amorphous Ga-Zn-O with Ga:Zn = 1:1, O vacancy holding one H (charge 0; as H on metal; the missing O was bonded to 2 Ga and 1 Zn; nearest metals Ga at 1.7 Å, Ga at 1.9 Å, Zn at 2.3 Å, Zn at 3.0 Å and Zn at 3.3 Å)
functional: r²SCAN
remark: not checked against measurements; a learned potential made the glass; it may ionize in a larger cell; this form is never the stable one in HSE06
root-mean-square width of the entire electron spin resonance spectrum arising from indium, gallium and hydrogen hyperfine interactions: 44.4 mT
residual In, Ga and H hyperfine-induced ESR width without the dominant nucleus (SD of the full spectrum about its centre): 26.7 mT
spin participation ratio (as a fraction of a cell of about 160 atoms): 0.057

amorphous In-Ga-Zn oxide (In:Ga:Zn = 3:1:2), O vacancy holding one H (charge 0; as H on metal; the missing O was bonded to 2 In and 1 Ga; nearest metals Ga at 1.8 Å, In at 2.4 Å, In at 2.5 Å, Ga at 3.1 Å and Zn at 3.2 Å)
functional: r²SCAN
remark: not checked against measurements; a learned potential made the glass; it may ionize in a larger cell; this form is never the stable one in HSE06
root-mean-square width of the entire electron spin resonance spectrum arising from indium, gallium and hydrogen hyperfine interactions: 700.3 mT
residual In, Ga and H hyperfine-induced ESR width without the dominant nucleus (SD of the full spectrum about its centre): 20.1 mT
spin participation ratio (as a fraction of a cell of about 170 atoms): 0.031

amorphous In-Ga-Zn-O (In:Ga:Zn = 2:1:2), O vacancy with one H 3.8 Å away (charge 0; as H on metal; the missing O was bonded to 2 In and 1 Zn; the metals nearest to the vacant site are Zn at 1.6 Å, Ga at 1.8 Å, Zn at 2.2 Å, Zn at 3.1 Å and In at 3.1 Å)
functional: HSE06 on r2SCAN geometries
remark: not checked against measurements; a learned potential made the glass; this form is never the stable one in HSE06
root-mean-square width of the entire electron spin resonance spectrum arising from indium, gallium and hydrogen hyperfine interactions: 62.0 mT
residual In, Ga and H hyperfine-induced ESR width without the dominant nucleus (SD of the full spectrum about its centre): 5.2 mT
spin participation ratio (as a fraction of a cell of about 160 atoms): 0.041

amorphous Ga-Zn-O with Ga:Zn = 2:1, O vacancy holding one H (charge 0; as H on metal; the missing O was bonded to 2 Ga and 1 Zn; nearest metals Ga at 1.8 Å, Ga at 1.9 Å, Zn at 3.3 Å, Ga at 3.3 Å and Ga at 3.3 Å)
functional: LAK on r2SCAN geometries
remark: not checked against measurements; a learned potential made the glass; the structure isn't a minimum in HSE06; it may ionize in a larger cell; this form is never the stable one in HSE06
root-mean-square width of the entire electron spin resonance spectrum arising from indium, gallium and hydrogen hyperfine interactions: 131.9 mT
residual In, Ga and H hyperfine-induced ESR width without the dominant nucleus (SD of the full spectrum about its centre): 2.4 mT
spin participation ratio (as a fraction of a cell of about 170 atoms): 0.026

amorphous In-Ga-O with In:Ga = 1:5, O vacancy with one H 3.0 Å away (charge 0; as H on metal; the missing O was bonded to 3 Ga; the metals nearest to the vacant site are Ga at 1.6 Å, Ga at 1.8 Å, Ga at 2.2 Å, Ga at 3.5 Å and Ga at 3.5 Å)
functional: HSE06 on r2SCAN geometries
remark: not checked against measurements; a learned potential made the glass; this form is never the stable one in HSE06
root-mean-square width of the entire electron spin resonance spectrum arising from indium, gallium and hydrogen hyperfine interactions: 84.7 mT
residual In, Ga and H hyperfine-induced ESR width without the dominant nucleus (SD of the full spectrum about its centre): 16.4 mT
spin participation ratio (as a fraction of a cell of about 180 atoms): 0.032

amorphous In-Ga-Zn-O (In:Ga:Zn = 4:1:1), O vacancy holding one H (charge 0; with one electron trapped on metals)
functional: r²SCAN
remark: not checked against measurements; a learned potential made the glass; such forms are almost never the stable ones; most sites may ionize in a larger cell; some sites aren't minima in HSE06; some sites ionize in HSE06; some sites have a separate and much higher structure than the next lower charge's
site-averaged root-mean-square width of the overall ESR hyperfine envelope from In, Ga and H nuclei (10 sites): 214.7 mT
total In, Ga and H hyperfine broadening of the ESR signal (1σ), lowest of 10 sites: 81.3 mT
largest overall EPR linewidth (standard deviation) from In, Ga and H hyperfine interactions across 10 sites: 473.9 mT
1σ variation in the total rms hyperfine broadening of the ESR spectrum by In, Ga and H nuclei over 10 sites: 128.4 mT

amorphous In-Ga-Zn-O (In:Ga:Zn = 1:1:2), O vacancy (charge +1; the missing O was bonded to 2 Ga and 1 Zn; nearest metals Ga at 1.9 Å, Zn at 2.3 Å, Ga at 2.4 Å, Zn at 3.1 Å and Ga at 3.5 Å)
functional: HSE06 on r2SCAN geometries
remark: not checked against measurements; a learned potential made the glass; this form is never the stable one in HSE06
root-mean-square width of the entire electron spin resonance spectrum arising from indium, gallium and hydrogen hyperfine interactions: 81.7 mT
residual In, Ga and H hyperfine-induced ESR width without the dominant nucleus (SD of the full spectrum about its centre): 7.1 mT
spin participation ratio (as a fraction of a cell of about 160 atoms): 0.039

amorphous In-Ga-Zn-O (In:Ga:Zn = 5:1:6), O vacancy (charge +1; the missing O was bonded to 2 In and 2 Zn; nearest metals Zn at 2.1 Å, In at 2.1 Å, Zn at 2.2 Å, In at 2.3 Å and Ga at 3.7 Å)
functional: LAK on r2SCAN geometries
remark: not checked against measurements; a learned potential made the glass; the structure isn't a minimum in HSE06; it may ionize in a larger cell; this form is never the stable one in HSE06
root-mean-square width of the entire electron spin resonance spectrum arising from indium, gallium and hydrogen hyperfine interactions: 265.9 mT
residual In, Ga and H hyperfine-induced ESR width without the dominant nucleus (SD of the full spectrum about its centre): 30.8 mT
spin participation ratio (as a fraction of a cell of about 160 atoms): 0.061

low-density a-InGaZnO4 model with ρ = 4.75 g·cm⁻³, O vacancy holding one H (charge 0; with one electron trapped on metals)
functional: HSE06 on r2SCAN geometries
remark: not checked against measurements; a learned potential made the glass; such forms are almost never the stable ones; some sites may ionize in a larger cell; some sites have a separate and much higher structure than the next lower charge's
site-averaged root-mean-square width of the overall ESR hyperfine envelope from In, Ga and H nuclei (25 sites): 482.5 mT
total In, Ga and H hyperfine broadening of the ESR signal (1σ), lowest of 25 sites: 10.4 mT
largest overall EPR linewidth (standard deviation) from In, Ga and H hyperfine interactions across 25 sites: 841.3 mT
1σ variation in the total rms hyperfine broadening of the ESR spectrum by In, Ga and H nuclei over 25 sites: 280.1 mT

amorphous In-Ga-Zn-O (In:Ga:Zn = 3:2:1), O vacancy holding one H (charge 0; with one electron trapped on metals)
functional: HSE06 on r2SCAN geometries
remark: not checked against measurements; a learned potential made the glass; such forms are almost never the stable ones; most sites may ionize in a larger cell; some sites have a separate and much higher structure than the next lower charge's
site-averaged root-mean-square width of the overall ESR hyperfine envelope from In, Ga and H nuclei (14 sites): 248.2 mT
total In, Ga and H hyperfine broadening of the ESR signal (1σ), lowest of 14 sites: 68.2 mT
largest overall EPR linewidth (standard deviation) from In, Ga and H hyperfine interactions across 14 sites: 549.5 mT
1σ variation in the total rms hyperfine broadening of the ESR spectrum by In, Ga and H nuclei over 14 sites: 161.5 mT

amorphous Ga-Zn-O with Ga:Zn = 1:2, O vacancy with one H 2.1 Å away (charge 0; as H on metal; the missing O was bonded to 1 Ga and 3 Zn; the metals nearest to the vacant site are Ga at 1.7 Å, Zn at 2.1 Å, Zn at 2.4 Å, Zn at 2.4 Å and Zn at 3.3 Å)
functional: HSE06 on r2SCAN geometries
remark: not checked against measurements; a learned potential made the glass; it may ionize in a larger cell; this form is never the stable one in HSE06
root-mean-square width of the entire electron spin resonance spectrum arising from indium, gallium and hydrogen hyperfine interactions: 118.2 mT
residual In, Ga and H hyperfine-induced ESR width without the dominant nucleus (SD of the full spectrum about its centre): 4.7 mT
spin participation ratio (as a fraction of a cell of about 160 atoms): 0.031

amorphous In-Ga-Zn-O (In:Ga:Zn = 4:2:3), O vacancy with one H 3.1 Å away (charge 0; as H on metal; the missing O was bonded to 1 In, 1 Ga and 2 Zn; the metals nearest to the vacant site are Zn at 1.9 Å, In at 2.2 Å, In at 2.4 Å, Ga at 2.7 Å and Ga at 3.4 Å)
functional: HSE06 on r2SCAN geometries
remark: not checked against measurements; a learned potential made the glass; it may ionize in a larger cell; this form is never the stable one in HSE06
root-mean-square width of the entire electron spin resonance spectrum arising from indium, gallium and hydrogen hyperfine interactions: 359.3 mT
residual In, Ga and H hyperfine-induced ESR width without the dominant nucleus (SD of the full spectrum about its centre): 28.3 mT
spin participation ratio (as a fraction of a cell of about 170 atoms): 0.043